Computed values

DFT (PBEsol) predicts that a (10-10) film of FeB2 (about 10 Å thick, with Mn for the outermost Fe) has a vacuum work function of 4.66 eV.

r2SCAN meta-GGA gives the Mg2TiAu3(110) surface (P4/mmm, tetragonal) (4.5-Å-thick slab) a vacuum work function of 3.98 eV.

r2SCAN meta-GGA predicts that the (11-20) surface of CrRu3 (P-6m2) (6.7 Å film) has a vacuum work function of 4.39 eV.

HSE06 hybrid DFT predicts that the Mg3Zr4(001) surface (I4/mmm, tetragonal) (16.9-Å-thick slab) has a vacuum work function of 3.22 eV.